## Ba2Zn2Se3S in P1
vdW-DF-cx results
remark: doubtful: it includes the strain energy of another functional's geometry
energy relative to the Pm ordering: 1.719 meV/atom

## Zn2SSe in Cmc21
Stillinger-Weber (force field) results
energy relative to the Pm ordering: 1.533 meV/atom

## ordered InTe<sub>0.25</sub>S<sub>0.75</sub> in C2/m, #12, ordered Cm structure with 0% unlike-atom pairs
PET-MAD-S 1.6 (machine-learned potential) results
energy relative to the Pm ordering: 7.248 meV/atom

## ordered In<sub>0.75</sub>Ga<sub>0.25</sub>Te<sub>0.25</sub>Se<sub>0.5</sub>S<sub>0.25</sub> in Cm, #8, ordered Cm structure with 50% unlike-atom pairs
PET-OMAD-S (machine-learned potential) results
remark: doubtful: it includes the strain energy of another functional's geometry
energy relative to the Pm ordering: 4.620 meV/atom

## PdAg<sub>3</sub>PtNb in C2/m, #12
r2SCAN-L results
remark: doubtful: it includes the strain energy of another functional's geometry
energy relative to the Pm ordering: 9.824 meV/atom

## RbCrSnSe4 in P1, P1 order with 67% unlike pairs
PBE0 results
remark: doubtful: it includes the strain energy of another functional's geometry
energy relative to the Pm ordering: 1.483 meV/atom

## Co3RuNi4Si4 in Cm
SevenNet-l3i5 (machine-learned potential) results
remark: doubtful: it relaxed to a cell whose proportions differ from the given one's by over 8%
energy relative to the Pm ordering: 4.916 meV/atom

## ordered Cs<sub>2</sub>PdTe<sub>1.5</sub>Se<sub>0.5</sub> in C2/m, #12, ordered Cm structure with 0% unlike-atom pairs
optB88-vdW results
remark: doubtful: it includes the strain energy of another functional's geometry
energy relative to the Pm ordering: 1.990 meV/atom

## Tl<sub>2</sub>LaAcTe<sub>3</sub>Se in C2/m, #12, ordered Cm structure with 42% unlike-atom pairs
B3LYP results
remark: doubtful: it includes the strain energy of another functional's geometry
energy relative to the Pm ordering: -1.151 meV/atom

## Pb<sub>3</sub>GeSe<sub>4</sub> in R-3m, #166
hybrid DFT (HSE06) results
remark: doubtful: it includes the strain energy of another functional's geometry
energy relative to the Pm ordering: -4.250 meV/atom

## Cd<sub>3</sub>PbS<sub>4</sub> in Cc, #9
PBEsol+D3(BJ) results
remark: doubtful: it includes the strain energy of another functional's geometry
energy relative to the Pm ordering: -18.51 meV/atom

## Y2CuAgSe4 in C2/m, C2/m order with 100% unlike pairs
B3PW91 results
remark: doubtful: it includes the strain energy of another functional's geometry
energy relative to the Pm ordering: 3.524 meV/atom

## In<sub>4</sub>N<sub>3</sub>P in Cc, #9
hybrid DFT (HSE06) results
remark: doubtful: it includes the strain energy of another functional's geometry
energy relative to the Pm ordering: 5.045 meV/atom

## ordered Mo<sub>0.25</sub>W<sub>0.75</sub>Te<sub>2</sub> in P-1, #2
optB88-vdW results
remark: doubtful: it includes the strain energy of another functional's geometry
energy relative to the Pm ordering: -0.823 meV/atom

## ordered BaPdSe<sub>0.5</sub>S<sub>1.5</sub> in P-1, #2
DFT (PBEsol) results
energy relative to the Pm ordering: -3.558 meV/atom

## Mo<sub>3</sub>VB<sub>4</sub> in P-1, #2
optB88-vdW results
remark: doubtful: it includes the strain energy of another functional's geometry
energy relative to the Pm ordering: 5.493 meV/atom